Formula, Case, Method, Remark, "Log10 of the net rate per site in s⁻¹, ignoring competing reactions (150 °C)", "Log10 of the net rate per site in s⁻¹, ignoring competing reactions (250 °C)", "Log10 of the net rate per site in s⁻¹, ignoring competing reactions (350 °C)"
amorphous SiO2 with 4.1×10¹⁴ OH/cm², "reaction O-[C4H12NSi]* + HfCp2Cl2 → O-Hf(C5H5)2Cl* + [C4H12NSi]Cl (HfCp2Cl2 = dichlorobis(cyclopentadienyl)hafnium) at a full inhibitor layer of bis(dimethylamino)dimethylsilane (bound by SiMe2(NMe2)2 + H* → SiC4H12N* + C2H7N; 2.1 per nm²), 1.45 nm² periodic slab, gas held at 10 Pa", transition-state theory on optB88-vdW//r²SCAN+rVV10, not checked against measurements; a higher saddle may lie on the way; one patch of a glass that a learned potential made; the slab has a lower form; with estimated vibrations, -27.3, -22.7, -19.5